{"formula": "MoCrAsP3", "sg": "Cm", "xc": "HSE06", "theoretical bandgap energy [eV]": 0.0}
{"formula": "NbMoS2Se2", "sg": "C2/m, monoclinic", "case": "2D sheet, 1 layer", "xc": "LDA", "density of states within about 0.2 eV of the Fermi energy [states/eV per atom]": 0.588}
{"formula": "Ca-Pt-Al compound CaPtAl", "case": "(100)-oriented film, about 7 Å thick", "xc": "PBEsol", "theoretical bandgap energy [eV]": 0.0}
{"formula": "Ti-Mn-Cu-Ga compound TiMnCu4Ga2", "sg": "P4/mmm, tetragonal", "case": "Hf-on-Ti substitution, 1 in 4", "xc": "r2SCAN", "ΔE_sub [eV]": 0.1}
{"formula": "Sc-Co-Rh-Sn compound ScCoRhSn", "sg": "Pmmm, orthorhombic", "xc": "WC", "magnetization M [μB per atom]": 0.2}
{"formula": "Sc-Ta-Nb compound ScTa6Nb2", "sg": "Immm, orthorhombic", "xc": "r2SCAN", "D_calc [g/cm³]": 13.10, "mean nearest-neighbour (NN) spacing [angstrom]": 2.815, "lattice parameter a [angstrom]": 3.336, "b-axis lattice constant [angstrom]": 9.971, "lattice parameter c [angstrom]": 10.03, "average nearest-neighbor distance around Nb (CN = 8) [angstrom]": 2.876}
{"formula": "Hf2CN", "sg": "Pmm2", "case": "S substituting for N (site 3 of 4), 1 in 8", "xc": "r2SCAN", "ΔE_sub [eV]": 2.6}
{"formula": "Sn6Te3Se2", "sg": "C2/m, monoclinic", "xc": "MS0", "remark": "doubtful: it includes the strain energy of another functional's geometry", "enthalpy of formation [eV atom⁻¹]": -0.1}
{"formula": "Mg-Au-Bi compound Mg2Au3Bi", "sg": "P4/mmm, tetragonal", "case": "(110) surface, 7.1 Å film", "xc": "HSE06", "remark": "doubtful: it includes the strain energy of another functional's geometry", "surface energy [J m-2]": 0.6}
{"formula": "LaIr2GeP", "sg": "P4/nmm, tetragonal", "case": "neutral Ir vacancy (5-fold site), 30-atom cell, from the pure elements", "xc": "PET-OMat-S (machine-learned potential)", "energy of formation [eV]": 1.2}
{"formula": "ordered Mg0.2Cd0.4Hg0.4Se", "sg": "I-4m2, tetragonal", "case": "(100) surface, 8.6 Å film", "xc": "WC", "E_vac − E_VBM [eV]": 5.7}
{"formula": "ordered Ba0.5Sr0.5ZnSn", "sg": "P-3m1, trigonal", "case": "neutral antisite Zn on the Sn sublattice, 24-atom cell", "xc": "LDA", "density of states within about 0.4 eV of the Fermi energy [states/eV per atom]": 0.357}
{"formula": "cadmoselite (CdSe)", "case": "Nb-on-Cd substitution, 5.56% Nb", "xc": "r2SCAN", "remark": "doubtful: the moment doesn't fit the electron count, so bands are partly filled on this k-mesh", "net spin magnetic moment per cell [μB]": 2.752, "maximum atom-resolved spin moment [μB]": 1.723}
{"formula": "δ-Pd2Al3", "case": "Y-on-Pd substitution, 1 in 18", "xc": "r2SCAN", "lattice parameter a [angstrom]": 4.265, "lattice parameter c [angstrom]": 5.191, "doped-site bond distance d_avg, averaged over the 11 nearest neighbours [angstrom]": 2.995, "change in average atomic volume [%]": 2.869}
{"formula": "Mg-In-Bi compound MgIn2Bi", "sg": "P4/mmm, tetragonal", "case": "neutral Bi vacancy, 32-atom cell, from the pure elements", "xc": "r2SCAN+D4+SOC", "remark": "doubtful: it includes the strain energy of another functional's geometry", "energy of formation [eV]": 0.9}
{"formula": "Ba-Ca-Pt compound BaCaPt", "sg": "P4/nmm, tetragonal", "xc": "r2SCAN", "lattice parameter a [angstrom]": 4.812, "lattice parameter c [angstrom]": 8.115, "D_calc [g/cm³]": 6.584, "mean nearest-neighbour (NN) spacing [angstrom]": 3.118, "smallest interatomic separation [angstrom]": 2.995}